Simulation summary

PET-OMat-S (machine-learned potential) run on VTa2TiC3 (R3m) finished: bulk modulus = 224 GPa
MACE-MPA-0 (machine-learned potential) run on Sn2NiCu3Au2 (Amm2) finished: bulk modulus = 103 GPa
optPBE-vdW run on RhCu (I41/amd) finished: bulk modulus = 185 GPa
r²SCAN run on IrRu8 (I4/mmm) finished: bulk modulus = 339 GPa
r²SCAN run on Zr2MnPt9 (P4/mmm) finished: bulk modulus = 234 GPa
r²SCAN run on Li2CdSiTe4 (I-42m) finished: bulk modulus = 30 GPa
SevenNet-0 (machine-learned potential) run on Tl5Cu (P4/mmm) finished: bulk modulus = 30 GPa
r²SCAN run on Au7Mo (P-6m2) finished: bulk modulus = 165 GPa
GGA-PBEsol run on RhFe2Cr (I4/mmm) (remark: doubtful) finished: bulk modulus = 126 GPa
PET-OMat-S (machine-learned potential) run on Mn4Mg2Se4TeS (Cm) finished: bulk modulus = 47 GPa
r²SCAN run on RhV3Ti2 (R-3m), cell parameters taken from Hf2V3Rh finished: bulk modulus = 128 GPa
PET-OMAD-S (machine-learned potential) run on cubic Laves phase W2Zr finished: bulk modulus = 209 GPa